ScTiAu4 (P4/mmm) / r2SCAN, with independent particles / optical constant k of the film at 248 nm: 2.75 / n_film(248 nm): 2.38
trigonal Li2LaScHg2Sb4 (P-3m1) / r2SCAN meta-GGA / bulk elastic modulus: 51 GPa
orthorhombic MgZnSiO4 (Imma) / r2SCAN meta-GGA / average volume per atom: 9.5 Å³ per atom
hexagonal AlZr4N3 (P6_3/mmc) / DFT (PBEsol) / average volume per atom: 13.9 Å³ per atom